Zr$_{2}$V$_{2}$CN$_{3}$ (space group Cmmm) by PBEsol => cell volume per atom 10.5 Å^3/atom
VCu$_{5}$ (space group Cmmm) by MACE-MPA-0 (machine-learned potential) => K$_{0}$ 128 GPa
YScGe (space group I4/mmm) by PET-OMat-S (machine-learned potential) (remark: without LO-TO splitting) => highest phonon wavenumber at q = 0 (without LO–TO splitting) 241 1/cm
La$_{2}$Co$_{2}$O$_{5}$ (space group Pbam) by r²SCAN => cell volume per atom 12.2 Å^3/atom